Simulation summary

Task: estimate the r²SCAN shifted to the HSE06 gap result for Be4H7F in Pmn21.
Answer: refractive index at long wavelengths 1.61, electronic permittivity 2.59, refractive index at 589 nm 1.63, birefringence at long wavelengths 0.023, birefringence at 589 nm 0.025 and Abbe number 43

Q: What does r²SCAN shifted to the HSE06 gap give for BaPt(AsO4)2 in C2/m?
A: The refractive index at long wavelengths is 1.92, the electronic permittivity is 3.69, the refractive index at 589 nm is 1.96, the birefringence at long wavelengths is 0.067, the birefringence at 589 nm is 0.072 and the Abbe number is 30.

Q: What does r²SCAN+U shifted to the HSE06 gap give for FeNa₅O₄ in Pbca?
A: The refractive index at long wavelengths is 1.69, the electronic permittivity is 2.85, the refractive index at 589 nm is 1.74, the birefringence at long wavelengths is 0.020, the birefringence at 589 nm is 0.022 and the Abbe number is 19.

Task: estimate the r²SCAN shifted to the HSE06 gap result for Al₂C₂Ca in P3̄m1.
Answer: refractive index at long wavelengths 2.72, electronic permittivity 7.39, refractive index at 589 nm 2.96, birefringence at long wavelengths 0.159, birefringence at 589 nm 0.212 and onset of direct absorption at 1 per μm 2.77 eV